Calculated properties

According to r2SCAN meta-GGA, a Ga atom (bonded to 4 O; 2.33 Å from the defect) at interstitial H (charge -1; as a hydroxyl; nearest metals Ga at 2.3 Å, Zn at 2.4 Å, Ga at 2.5 Å, Ga at 2.5 Å and Zn at 2.7 Å) in amorphous oxide of Ga and Zn in the atomic ratio 2:1 (remark: not checked against measurements; a learned potential made the glass; metals trap two of the electrons; includes a lasting rearrangement of the glass; without the cell's charged background, about 0.2 eV higher per unit of positive charge; with the core hole its sign may differ) has an initial-state Ga 1s binding-energy shift (relative to its element's mean in the defect-free film) of 0.24 eV and an initial-state Ga 1s binding-energy shift (relative to the same atom without the defect) of 0.74 eV.
According to harmonic transition-state theory on RPBE//rev-vdW-DF2, dissociation of adsorbed CH₃CH into adsorbed CH₃ and CH on the Al-terminated (110) surface of D0₂₃ ZrAl₃ has a log10 of the forward rate constant in s⁻¹ (200 °C) of -6.7, a log10 of the forward rate constant in s⁻¹ (300 °C) of -3.2, a log10 of the forward rate constant in s⁻¹ (400 °C) of -0.7 and a log10 of the backward rate constant in s⁻¹ (300 °C, per site at unit coverages) of -2.7.
According to r2SCAN+rVV10, a 4-atom Mg cluster on the bare NiAl(110) surface (best structure from the search, no reaction with the substrate) (remark: this method missed its lab check) has a binding energy per atom against isolated adatoms (positive if bound) of 0.01 eV, an energy to detach one atom as an isolated adatom of 0.12 eV, an energy per atom relative to the bulk metal of -0.25 eV, a binding energy per atom against free atoms (positive if bound) of 2.06 eV and an energy to split into adsorbed clusters of 2 and 2 atoms of 0.17 eV.
According to harmonic transition-state theory on r2SCAN+rVV10//rev-vdW-DF2, the reaction Si3H8* → SiH3SiHSiH3* + H* on Si-terminated IrSi(011) (axes b < a < c) precovered with 7.6 Si per nm² (1.57 nm² cell) (remark: the same calculation in rev-vdW-DF2 missed its lab check on clean surfaces' barriers) has a log10 of the forward rate constant in s⁻¹ (200 °C) of 11.2, a log10 of the forward rate constant in s⁻¹ (300 °C) of 11.3, a log10 of the forward rate constant in s⁻¹ (400 °C) of 11.4, a log10 of the backward rate constant in s⁻¹ (300 °C, per site at unit coverages) of -0.2 and a log10 of the reaction probability per collision from the gas (300 °C) of -0.6.
According to HSE06 hybrid DFT, B on Al's site next to a vacancy of Al in wurtzite AlN in P63mc (charge -1, spin 1, about C1 symmetry) has a net spin on all the Al atoms of 0.01 electrons, a net spin on all the B atoms of -0.01 electrons and a net spin on all the N atoms of 2.00 electrons.
According to rev-vdW-DF2, the elementary step Nb(CH₃)₃Cl₂* ⟶ Nb(CH₃)₂Cl₂* + CH₃* on NbSi₂(101̄2) (Si termination) precovered with 3.3 N(CH₃)₂/nm² (lateral cell area: 1.53 nm²) (remark: the layer rearranges into a higher form than its reference, and a lower one may exist; the search may have missed a lower arrangement of the layer) has a Nb-C distance in the transition state (breaking bond) of 3.15 Å, a magnitude of the transition state's imaginary frequency (rigid slab) of 134 cm-1, a net Bader charge on the adsorbate in the transition state of -1.39 e and a zero-point correction to the forward barrier of -0.02 eV.
At the r2SCAN+rVV10//rev-vdW-DF2 level, the reaction Rh(cod)(Cp)* + O* → Rh(cyclo[CCH2CH2CHCHCH2CH2CH])(Cp)* + OH* on Rh(211) precovered with 7.9 O per nm² (1.78 nm² cell, cod: 1,5-cyclooctadiene) (remark: the same calculation in rev-vdW-DF2 missed its lab check on clean surfaces' barriers; the barrier may be too high, as the path starts above the reactants' lowest state; the surface itself rearranges; the layer rearranges into a higher form than its reference, and a lower one may exist; the slab's lower magnetic state isn't used; the clean surface's cell may differ in width) shows an energy of the transition state less that on the clean surface, both relative to the gas of 3.83 eV.
According to DLPNO-CCSD(T)/CBS//B3LYP-D4 plus ωB97M-V/SMD solvation, Si-O bond breaking by HF(aq) plus H₃O⁺(aq) in SiO₂ modeled as a Si(OSiH₃)₂F-OSiH₃ cluster (associative reaction path, 1 M etchant as a preformed complex, 3 added explicit waters) (remark: this method missed its lab check) has a Gibbs energy of the third intermediate relative to the separated reactants (adduct, 25 °C) of 53.9 kJ/mol.
At the PBEsol + SOC + Landauer transport level, the Σ97 (5 5 12)[1-10] symmetric tilt grain boundary in bcc Ta (remark: the same calculation in r2SCAN missed its lab check; may depend on the cell's size) shows a specific resistance of 0.624 fΩ m², a mean electron reflection probability of 52.5 % and a Landauer conductance per area of 0.8410 ×10¹⁵ S/m².
At the rev-vdW-DF2//r2SCAN+rVV10 level, the ligand transfer F* + Hhfac → hfac* + HF, which hands hfac to a top Ga atom (originally bonded to 3 F and 2 O) on fluorinated β-Ga₂O₃(010) with 11.6×10¹⁴ F/cm² (A = 1.37 nm² per surface cell) (remark: not checked against measurements; the surface is metastable, as it has a lower form) shows an energy of the most strongly bound state found (relative to the separated reactants) of -1.60 eV and a reaction energy (from the most strongly bound state found to the separated products) of 0.82 eV.
According to ωB97M-V/SMD//B3LYP-D4, the aqueous-phase Si-O bond breaking of the silylated oxide or low-k film cluster model Si(CH₂CH₂CF₃)(CH₃)₂-OSiH₃ by F⁻ (3 additional explicit H₂O, etchant at 1 mol L⁻¹, associative reaction path) (remark: this method missed its lab check) has an electronic energy of the reactant complex relative to the separated reactants of -31.7 kJ/mol, an electronic energy of the first transition state relative to the separated reactants (Si-F forms) of 11.2 kJ/mol, an electronic energy of the intermediate relative to the separated reactants (adduct) of -0.2 kJ/mol, an electronic energy of the second transition state relative to the separated reactants (Si-O breaks) of 2.0 kJ/mol and an electronic energy of the product complex relative to the separated reactants of -5.7 kJ/mol.
At the harmonic transition-state theory on RPBE//rev-vdW-DF2 level, the reaction Ni(Me-amd)2* → Ni(CH3NC(CH3)NCH2)(Me-amd)* + H* on Ni/Si-terminated NiSi(111) precovered with 2.6 Si per nm² (1.54 nm² cell, Me-amd: N,N'-dimethylacetamidinate) (remark: the saddle has no imaginary mode on a rigid slab; DFT didn't follow the whole path; may be too fast, as any rise to the separated fragments isn't counted) shows a log10 of the reaction probability per collision from the gas (300 °C) of -14.9.
At the rev-vdW-DF2 level, the band of the antisymmetric Si-N stretch of NH bonded to two Si (one mode per cell) on amorphous Si3N4 with 4.3 F and 4.3 NH per nm² (A_cell = 1.2 nm²) (remark: one small patch, and a learned potential made the glass) shows a mean length of the stretching bonds of 1.695 Å.
According to transition-state theory with Eckart tunneling on PW6B95-D3(BJ)//ωB97X-D3(BJ), the gas-phase formation of SiF₃I and AlFI₂ from SiF₄ and AlI₃ via ligand exchange (remark: not checked against measurements) has a log10 of the rate constant in cm³ molecule⁻¹ s⁻¹ (100 °C, high-pressure limit) of -19.9, a log10 of the rate constant in cm³ molecule⁻¹ s⁻¹ (200 °C, high-pressure limit) of -18.7, a log10 of the rate constant in cm³ molecule⁻¹ s⁻¹ (300 °C, high-pressure limit) of -17.9 and a log10 of the rate constant in cm³ molecule⁻¹ s⁻¹ (400 °C, high-pressure limit) of -17.4.
According to r2SCAN-D4/SMD//B3LYP-D4, the aqueous cleavage of the Si-N bond of Si(NH2)2(OH)-N(SiH3)2 (a cluster model of silicon nitride) by two HF (3 further explicit waters, etchant at 1 mol/L, its parts already together, associative path) (remark: this method missed its lab check) has a Gibbs energy of the third intermediate relative to the separated reactants (adduct, 25 °C) of -110.6 kJ/mol, a Gibbs energy of the fourth transition state relative to the separated reactants (2 H transfers, 25 °C) of -52.2 kJ/mol, a Gibbs energy of the fourth intermediate relative to the separated reactants (adduct, 25 °C) of -50.7 kJ/mol, a Gibbs energy of the fifth transition state relative to the separated reactants (H transfer, 25 °C) of -42.5 kJ/mol, a Gibbs energy of the fifth intermediate relative to the separated reactants (adduct, 25 °C) of -45.0 kJ/mol and a Gibbs energy of the sixth transition state relative to the separated reactants (Si-N breaks, 25 °C) of -43.0 kJ/mol.
At the harmonic transition-state theory on RPBE//rev-vdW-DF2 level, the reaction SiH3N(CH3)2* → N(CH3)2* + SiH3* on Si-terminated TaSi2(10-12) precovered with 11.8 Si per nm² (1.53 nm² cell) shows a log10 of the forward rate constant in s⁻¹ (200 °C) of 7.6, a log10 of the forward rate constant in s⁻¹ (300 °C) of 8.4, a log10 of the forward rate constant in s⁻¹ (400 °C) of 9.0, a log10 of the backward rate constant in s⁻¹ (300 °C, per site at unit coverages) of -2.0 and a log10 of the reaction probability per collision from the gas (300 °C) of -9.2.